Task: estimate the r2SCAN result for an H atom (neighbours Ga at 1.80 Å (which has 4 O), In at 1.97 Å (4 O), In at 2.41 Å (5 O); nearest O at 2.43 and 2.58 Å) at an O vacancy holding one H (charge -1; as H on metal; the missing O was bonded to 2 In and 1 Ga; nearest metals Ga at 1.9 Å, In at 2.2 Å, In at 2.3 Å, In at 3.0 Å and In at 3.6 Å) in amorphous In-Ga-O with In:Ga = 2:1 (remark: such values missed their lab check, which had only other elements; a learned potential made the glass; it may ionize in a larger cell; metals trap two of the electrons, and in HSE06 such forms are almost never as stable as charge +1; includes a lasting rearrangement of the glass).
Answer: NQCC C_Q for ²H 0.035 MHz and asymmetry ηQ of the quadrupole coupling tensor 0.85